Simulation summary

Task: estimate the DFT-r2SCAN result for CaV<sub>2</sub>O<sub>4</sub> [Cmcm, No. 63].
Answer: lattice constant a 3.048 Å, lattice constant b 9.727 Å and lattice constant c 9.951 Å

Q: What does PET-OMat-S (machine-learned potential) give for Ni6In2C [Fm-3m]?
A: The lowest optical phonon at the zone centre (negative if imaginary) is 88.63 cm⁻¹.

Task: estimate the LDA+U result for a Co dopant on a Ni site (CoNi) in CdNiC<sub>2</sub>O<sub>6</sub> [R-3, No. 148] (1 in 7).
Answer: net spin moment of the cell 15 μB and largest spin moment on one atom 2.690 μB

Task: estimate the rev-vdW-DF2 result for a Hf dopant on a La site (HfLa) (next to 4 La and 12 Pt) in La<sub>3</sub>YPt<sub>8</sub> [Cm, No. 8] (1 in 9) (remark: doubtful: it includes the strain energy of another functional's geometry).
Answer: substitution energy 1.27 eV